formula	space group	system	theory	remark	result	measured
Hf3FeIr2	P4/mmm	-	DFT (r2SCAN)	doubtful: the run may have ended in a false, metastable or unconverged electronic or spin state	density of states within about 0.2 eV of the Fermi energy 0.762 states/eV per atom; spin polarization P close to the Fermi level -1.46 %; largest atomic spin magnetic moment 0.177 μ_B	-
monoclinic TaNbPdTe6	Cm, #8	-	r²SCAN+rVV10	-	density of states within about 0.2 eV of the Fermi energy 0.273 states/eV per atom	-
MnFe5Pt2	I4/mmm	on the lattice of MnFe5Co2	WC	-	density of states within about 0.2 eV of the Fermi energy 1.393 states/eV per atom; spin polarization P close to the Fermi level -16.19 %; largest atomic spin magnetic moment 2.215 μ_B	-
tetragonal Ti5CuAl4	P4/mmm, #123	-	DFT (r2SCAN)	-	density of states within about 0.2 eV of the Fermi energy 0.788 states/eV per atom	-
tetragonal Pt8Ge	I4/mmm, #139	-	AM05	-	density of states within about 0.2 eV of the Fermi energy 1.050 states/eV per atom	-
hexagonal BiTe	P6_3/mmc, #194	-	DFT (LDA)	doubtful	density of states within about 0.2 eV of the Fermi energy 0.787 states/eV per atom; relative energy (rocksalt phase = 0) 218.4 meV per atom	-
tetragonal MnS	P4_2/mnm, #136	-	PBEsol+SOC	not the ground state	density of states within about 0.2 eV of the Fermi energy 0.448 states/eV per atom; largest atomic spin magnetic moment 4.257 μ_B; largest orbital moment magnitude on any atom 0.003 μ_B	MnS (α, Fm-3m): ordered moment 5 μB (for Mn, low temperature, neutron diffraction)
cubic GaS	Fm-3m, #225	-	DFT (LDA)	-	density of states within about 0.2 eV of the Fermi energy 0.403 states/eV per atom; Fermi-surface average of vF 9.082 10⁵ m/s	-
orthorhombic LaFeSi2	Cmcm, #63	-	DFT-PBEsol	-	density of states within about 0.2 eV of the Fermi energy 0.573 states/eV per atom	-
hexagonal Mg3RuPd2Si3	P-62m, #189	-	DFT (r2SCAN)	-	density of states within about 0.2 eV of the Fermi energy 0.408 states/eV per atom	-
monoclinic KRuO3	P2_1/m, #11	-	DFT (r2SCAN)	-	density of states within about 0.2 eV of the Fermi energy 0.309 states/eV per atom; largest atomic spin magnetic moment 0.633 μ_B	-
orthorhombic Fe2PtNi5	Cmmm, #65	+1.5% biaxial strain in (001), no Poisson relaxation	DFT-PBEsol	-	density of states within about 0.2 eV of the Fermi energy 0.798 states/eV per atom; spin polarization P close to the Fermi level -59.76 %; largest atomic spin magnetic moment 2.944 μ_B; strain energy 7.091 meV per atom; mean in-plane stress (negative in compression) 6.753 GPa	-
rhombohedral Ca2Co3Au	R-3m, #166	-	HSEsol	-	density of states within about 0.2 eV of the Fermi energy 0.184 states/eV per atom; spin polarization P close to the Fermi level 22.12 %; largest atomic spin magnetic moment 1.880 μ_B	-
tetragonal Zr2MoAu	P4/mmm, #123	-	DFT (r2SCAN)	-	density of states within about 0.2 eV of the Fermi energy 0.708 states/eV per atom; Fermi-surface average of vF 4.316 10⁵ m/s; modulus of rigidity (Hill average) 40.81 GPa; Hill-averaged Young's modulus 112.1 GPa; C11 234.8 GPa; C12 116.9 GPa	-
D022 Ni3Al	-	-	LDA+SOC	-	density of states within about 0.2 eV of the Fermi energy 1.190 states/eV per atom	-
Sr2IrRhZn4	Amm2	-	r²SCAN+SOC	-	density of states within about 0.2 eV of the Fermi energy 0.500 states/eV per atom	-